DFT results

| Compound | Space group | Case | Theory | Remark | Result |
|---|---|---|---|---|---|
| Al,H-codoped monoclinic Hf0.5Zr0.5O2 (P21/c) with Al on 3.12% of cation sites and H on 1.56% of anion sites | - | 0 GPa, Zr16Hf15AlO63H quasirandom supercell, single configuration | DFT (LDA) | - | mean static dielectric constant at fixed strain 18.1; smallest principal static relative permittivity, strain-clamped 14.8; second-largest principal static permittivity at constant strain 18.9; largest principal low-frequency dielectric constant, clamped (fixed strain) 20.6 |
| Si0.5Ge0.5(100)-2×1 with one H saturating the dangling bond of each dimer atom | - | etch step (*Ge)(*Si)GeH2 → the surface without it + GeH2(g) (GeH2 leaving; once the site has reacted with 1 H2), at the Ge that starts bonded to H at 1.53, H at 1.54, Si at 2.39 and Ge at 2.43 Å, whose 2.39 Å bond breaks, whose 2.43 Å bond breaks, 1.22 nm² cell | r2SCAN+rVV10 | its k-points omit Γ, so the gap may be too wide; one random arrangement of the alloy | highest occupied orbital energy of the initial slab on the absolute vacuum scale -5.07 eV; slab conduction band minimum (CBM) including surface states, relative to vacuum, before reaction -3.31 eV; highest occupied energy level of the slab relative to vacuum after the reaction step and removal of any gaseous product -5.17 eV; E_LUMO − E_vac of the slab (after the step, any gaseous product desorbed) -4.46 eV |
| AlN(0001) surface with NH2 on 75 % of the outermost Al atoms and NH3 on the remaining 25 % | - | one impact of a neutral 25 eV Ar atom, vertical incidence, aimed 0.1 Å from the highest Al, line passing 0.75 Å from an H at z = +0.6 Å and 0.90 Å from an H at z = +0.5 Å (z up from the top), slab 0 K | r2SCAN molecular dynamics | the total energy wasn't well conserved; one trajectory, not a mean | maximum recoil energy E_r,max of N slab atoms 4.18 eV; maximum recoil energy E_r,max of Al slab atoms 9.06 eV; maximum recoil energy E_r,max of H slab atoms 1.81 eV |
| amorphous In-Ga-Zn oxide (In:Ga:Zn = 3:2:1) | - | In atom (with a share of the trapped electrons; neighbours O at 2.10, 2.28 and 2.33 Å; H at 1.86 Å; nearest metal Ga at 2.60 Å; 1.84 Å from the defect) at an O vacancy with one H 2.3 Å away (charge -1; as H on metal; the missing O was bonded to 2 In and 2 Ga; the metals nearest to the vacant site are In at 1.8 Å, Ga at 2.2 Å, In at 2.4 Å, Ga at 2.4 Å and In at 2.8 Å) | HSE06 on r2SCAN geometries | such values missed their lab check, which had only other elements; a learned potential made the glass; metals trap two of the electrons, and in HSE06 such forms are almost never as stable as charge +1 | C_Q (e²qQ/h) of ¹¹⁵In -397 MHz; EFG asymmetry parameter η 0.40 |
| Ir(111) (clean) | - | band of the Al-Cl stretch of Cl bonded to Al and Ir (one mode per cell) at the reacting site after the step AlCl3 → AlCl2* + Cl*, simulation cell of 1.0 nm² | DFT-PBEsol | the product may have lower forms | mean internuclear distance r of the bonds taking part in the stretch 2.250 Å |
| interstitial Si near the interface of Si4O5N2 on Si(001) | - | 1.2 Å into the Si from interface 1, bonded to 1 N + 1 O + 1 Si at charge +2, bonded to 1 N + 3 Si at charge 0 | TASK | one site in one model; the same calculation in HSE06 missed its lab check | (+2/0) charge transition level above the Si VBM 0.06 eV |
| Ge•(Si₂Ge) dangling bond near the relaxed Si0.75Ge0.25(001)/SiO2 boundary | - | 1.4 Å into the Si0.75Ge0.25 from interface 1, total charge 0, reaction: Ge• + HF → Ge-F + H | r2SCAN+rVV10 | one path at one site in one model; the released atom ends up bonded, not free; not checked against measurements | forward barrier height 1.66 eV; energy of the transition state relative to the final state 1.11 eV; energy change of the reaction (products minus reactants) 0.55 eV |
| Sn replacing Ti at the (011) twin boundary in C54-phase TiSi2 | - | substituting on the most open Ti site, one solute atom per 1.13 nm², with a the shortest axis and c the longest | DFT-r2SCAN | not checked against measurements | bulk-to-segregation-site energy difference for the solute, substitutional in bulk TiSi2 as reference (negative = exothermic segregation) -0.84 eV |
| HCOOH* → COOH* + H* on Rh(211) at a MeCp precoverage of 1.7 nm⁻² | - | A = 1.78 nm² | r2SCAN+rVV10//rev-vdW-DF2 | the same calculation in rev-vdW-DF2 missed its lab check on clean surfaces' barriers; the layer has a lower arrangement that the search missed; any barrier to entering the layer is left out; no saddle, as the path falls straight to the products; the slab's lower magnetic state isn't used; the top lies below the separated reactants or products | barrier along the proposed path, relative to the gas-phase reactant -1.22 eV |
| Pt adatom on a pseudomorphic monolayer of Cu on Pt(111) | - | - | transition-state theory on PBEsol | not checked against measurements; the added element's arrangement is assumed; the prefactor is assumed, and may be tenfold off | adatom-surface atom exchange rate per path at 25 °C 7.7e+09 s⁻¹; adatom-surface atom exchange rate per path at 100 °C 3.7e+10 s⁻¹; adatom-surface atom exchange rate per path at 250 °C 2.4e+11 s⁻¹ |
| a-AlF3 | - | ligand transfer F* + Al(CH3)3 → CH3* + AlF(CH3)2, which hands CH3 to a top Al atom (originally bonded to 5 F), cell area 1.39 nm² | rev-vdW-DF2//r2SCAN+rVV10 | not checked against measurements; one site of one small amorphous model | most strongly bound state energy found, relative to the isolated reactants -2.30 eV; ΔE (most strongly bound state found → separated products) 2.01 eV |
| hydroxylated α-Al2O3(0001), with 15.3 bridging OH per nm² | - | band of the C-H stretch of CH bonded to two C (5 modes per cell) at the reacting site after the step O-H* + SiPh(OMe)3 → O-SiPh(OMe)2* + MeOH, 1.4 nm² cell | DFT-PBEsol | the product may have lower forms | mean internuclear distance r of the bonds taking part in the stretch 1.096 Å |
| V_Si near the interface of SiO2 on strain-relaxed Si0.25Ge0.75(001) | - | 2.4 Å from interface 1 on the Si0.25Ge0.75 side, 2×Ge + 2×Si neighbours, ε_F at the Si0.25Ge0.75 VBM, vs. Si | DFT-HSE06 | one site in one model; includes a wider rearrangement of the stack; not converged with the cell's size; not checked against measurements | formation energy (q = -2) 3.85 eV |
| HfSiO4 (amorphous) | - | reaction Hf-O + CH3OH → Hf-OCH3 + H-O of one molecule with one Hf-O bond, with the molecule sitting beside a single 1.87 Å bond picked because its product lies low, unreacted, with 6 O on the attacked Hf and 2 Hf on the leaving O at 149° to the bond | r2SCAN+rVV10 | a learned potential made the glass; other bonds change too | Bader atomic charge Q of the attacked hafnium centre 2.64 e; Bader charge on the leaving O atom -1.24 e; q_Bader(O of the molecule) -1.23 e; net Bader charge on the transferring H 0.65 e |
| amorphous SiO2 with 4.1 OH per nm² | - | band of the Si-O stretch of OH bonded to Si (mixed with the motion of the slab's own bonds; the lower in wavenumber of 2 such; one mode per cell) at the reacting site before the step O-H* + O-MoOCl3* → (O)2MoOCl2* + HCl (earlier: MoOCl4 binds at O-H and loses Cl as HCl), 1.5 nm² cell | DFT-PBEsol | one small patch, and a learned potential made the glass | mean internuclear distance r of the bonds taking part in the stretch 1.631 Å |
| cubic AlP | F-43m | [110] tensile deformation with full transverse and shear relaxation | DFT-r2SCAN | - | lateral strain in the [001] direction at 30% elongation -20.6 % |